{"compound": "a-Si3N4 slab terminated by NH2 (4.3 nm⁻²) and NH (4.3 nm⁻²)", "system": "benzaldehyde adsorbed, 1.16 nm² of surface per supercell", "method": "HSE06-D3(BJ)//r²SCAN+rVV10", "remark": "not checked against measurements; one patch of a glass that a learned potential made; the slab has a lower form", "non-dissociative adsorption energy (negative if bound) [eV]": -0.89}
{"compound": "pristine Pt(111)", "system": "tetrakis(dimethylamido)hafnium adsorbed on a full inhibitor layer of bis(dimethylamino)dimethylsilane (bound by SiMe2(NMe2)2 → SiC6H17N2* + ½ H2; 1.2 per nm²), less one molecule per cell,, 1.67 nm² of surface per supercell", "method": "optB88-vdW//r²SCAN+rVV10", "remark": "not checked against measurements", "non-dissociative adsorption energy (negative if bound) [eV]": -2.85}
{"compound": "pristine Ru(0001)", "system": "H2O adsorbed on a full inhibitor layer of methoxytrimethylsilane (bound by SiMe3(OMe) → SiC4H11O* + ½ H2; 2.5 per nm²), 1.57 nm² of surface per supercell", "method": "RPBE//r²SCAN+rVV10", "remark": "r2SCAN+rVV10 missed its lab check on layers' densities and losses; includes a rearrangement of the surface; some of the layer's molecules broke further as it was packed", "non-dissociative adsorption energy (negative if bound) [eV]": 0.20}
{"compound": "Cu2O(100) with 5.6 bridging OH per 100 Å² (model for the native oxide on copper)", "system": "H2 adsorbed on a full inhibitor layer of acetic acid (bound by AcOH + OH* → C2H3O2* + H2O; 5.6 per nm²), 1.43 nm² of surface per supercell", "method": "r²SCAN+rVV10", "remark": "this method missed its lab check on layers' densities and losses; the reference surface relaxed to a lower form", "non-dissociative adsorption energy (negative if bound) [eV]": -0.05}